Simulation summary

Q: What does LAK on r2SCAN geometries give for an In atom (bonded to 6 O; 3.87 Å from the defect) at an O vacancy holding two H (charge +2; as one H on metal and a hydroxyl; the missing O was bonded to 2 In and 1 Ga; nearest metals Ga at 1.9 Å, In at 2.0 Å, In at 2.3 Å, Ga at 3.3 Å and Zn at 3.6 Å) in a-InGaZnO4 obtained at a quenching rate of 3 K ps⁻¹ (remark: such values missed their lab check, which had only other elements; a learned potential made the glass)?
A: The quadrupole coupling C_Q of ¹¹⁵In is 192 MHz.